DFT results

formula; symmetry; system; theory; result
Zn2ZrF8; C2/m; (001) surface, 12.8 Å film; hybrid DFT (HSE06); "mean distance to the nearest neighbour 1.995 Å; distance between the film's outermost nuclei 11.14 Å; shortest distance between two atoms 1.916 Å"
ZrTiGeSi₃; C2, monoclinic; (100) slab, d_slab = 4.3 Å; DFT (r2SCAN); "mean distance to the nearest neighbour 2.485 Å; distance between the film's outermost nuclei 2.398 Å; shortest distance between two atoms 2.411 Å"
Cs2GeF2Cl4; I4/mmm; (100) surface, 10.5 Å film; hybrid DFT (HSE06); "mean distance to the nearest neighbour 2.399 Å; distance between the film's outermost nuclei 10.23 Å; shortest distance between two atoms 1.793 Å"
Sc₂SbS; Pnma, orthorhombic; (001) slab, d_slab = 13.1 Å; DFT (r2SCAN); "mean distance to the nearest neighbour 2.577 Å; distance between the film's outermost nuclei 12.20 Å; shortest distance between two atoms 2.371 Å"
Sr5Sn2; C2/c; (001) surface, 4.2 Å film; DFT (r2SCAN); "mean distance to the nearest neighbour 3.277 Å; distance between the film's outermost nuclei 3.618 Å; shortest distance between two atoms 3.256 Å"
Mn₂AlO₆; -; thin film exposing the (101̄0) face, slab thickness of about 8 Å, indexed in the ordered cell, Mn atoms nearest the surface replaced with Fe; DFT (PBEsol); "mean distance to the nearest neighbour 1.782 Å; height between the outermost atoms 6.957 Å; distance from a replaced site to the nearest atom of the rest of the film 1.704 Å"
AgGaTe2; R3m; (11-20) surface, 8.9 Å film; DFT (r2SCAN); "mean distance to the nearest neighbour 2.613 Å; distance between the film's outermost nuclei 8.096 Å; shortest distance between two atoms 2.509 Å"
Ba2Pt; -; (11-20) film, about 9 Å thick, with Cu for the outermost Pt; DFT (PBEsol); "mean distance to the nearest neighbour 3.046 Å; height between the outermost atoms 6.794 Å; distance from a replaced site to the nearest atom of the rest of the film 3.147 Å"
TiRh₂Si; I4/mmm, tetragonal; (100) slab, d_slab = 7.8 Å; DFT (r2SCAN); "mean distance to the nearest neighbour 2.524 Å; distance between the film's outermost nuclei 6.256 Å; shortest distance between two atoms 2.507 Å"
ZrPd₂O₆; P3̄1m, trigonal; (112̄0) slab, d_slab = 5.1 Å; hybrid DFT (HSE06); "mean distance to the nearest neighbour 1.922 Å; distance between the film's outermost nuclei 4.135 Å; shortest distance between two atoms 1.902 Å"
ZrPtGa₂; Pnma, orthorhombic; (001) slab, d_slab = 19.7 Å; DFT (r2SCAN); "mean distance to the nearest neighbour 2.619 Å; distance between the film's outermost nuclei 18.66 Å; shortest distance between two atoms 2.527 Å"
Fe₆Co; -; thin film exposing the (112̄0) face, slab thickness ca. 10 Å, Miller indices {321} in the underlying cubic lattice, Mn substitution at the outermost Fe positions; DFT (PBEsol); "mean distance to the nearest neighbour 2.391 Å; height between the outermost atoms 9.628 Å; distance from a replaced site to the nearest atom of the rest of the film 2.373 Å"
HfZr2C3; -; (10-10) film, about 11 Å thick ({211} on the underlying cubic axes), with Ge for the outermost C; DFT (PBEsol); "mean distance to the nearest neighbour 2.282 Å; height between the outermost atoms 12.87 Å; distance from a replaced site to the nearest atom of the rest of the film 2.807 Å"
Ir₂In₅; C2/c, monoclinic; (001) slab, d_slab = 7.6 Å; DFT (r2SCAN); "mean distance to the nearest neighbour 2.732 Å; distance between the film's outermost nuclei 6.599 Å; shortest distance between two atoms 2.707 Å"
NbRhAl2; -; (110) film, about 8 Å thick (on the ordered crystal's own axes), with Cu for the outermost Al; DFT (PBEsol); "mean distance to the nearest neighbour 2.539 Å; height between the outermost atoms 6.010 Å; distance from a replaced site to the nearest atom of the rest of the film 2.570 Å"
YZnAsO; R3̄m, rhombohedral; (112̄0) slab, d_slab = 5.9 Å; hybrid DFT (HSE06); "mean distance to the nearest neighbour 2.312 Å; distance between the film's outermost nuclei 4.568 Å; shortest distance between two atoms 2.130 Å"
NbWPd₂Si₂; P2₁/m, monoclinic; (010) slab, d_slab = 7.4 Å; DFT (r2SCAN); "mean distance to the nearest neighbour 2.435 Å; distance between the film's outermost nuclei 5.821 Å; shortest distance between two atoms 2.359 Å"
BaSrTe₂; P4/mmm, tetragonal; (110) slab, d_slab = 13.6 Å; hybrid DFT (HSE06); "mean distance to the nearest neighbour 3.375 Å; distance between the film's outermost nuclei 10.54 Å; shortest distance between two atoms 3.281 Å"
NbMoO₄; I4̄m2, tetragonal; (100) slab, d_slab = 6.0 Å; DFT (r2SCAN); "mean distance to the nearest neighbour 1.930 Å; distance between the film's outermost nuclei 4.807 Å; shortest distance between two atoms 1.838 Å"
Zr₂TiZn₃; P4/mmm, tetragonal; (101) slab, d_slab = 6.1 Å; DFT (r2SCAN); "mean distance to the nearest neighbour 2.761 Å; distance between the film's outermost nuclei 5.122 Å; shortest distance between two atoms 2.673 Å"
WV₃Se₈; Cm, monoclinic; 2D sheet, 1-layer; r2SCAN+D3(BJ); "mean distance to the nearest neighbour 2.493 Å; height between the outermost atoms 3.253 Å; lattice constant a 3.315 Å; lattice constant b 11.54 Å"
Hf2Nb2CN2; Imm2; (100) surface, 11.0 Å film; DFT (r2SCAN); "mean distance to the nearest neighbour 2.152 Å; distance between the film's outermost nuclei 9.239 Å; shortest distance between two atoms 2.066 Å"
perovskite calcium ruthenium trioxide; -; (001) slab, d_slab = 10.6 Å; DFT (r2SCAN); "mean distance to the nearest neighbour 2.015 Å; distance between the film's outermost nuclei 9.820 Å; shortest distance between two atoms 1.839 Å"
MgZr₂In; I4/mmm, tetragonal; (100) slab, d_slab = 6.5 Å; DFT (r2SCAN); "mean distance to the nearest neighbour 3.050 Å; distance between the film's outermost nuclei 4.530 Å; shortest distance between two atoms 2.987 Å"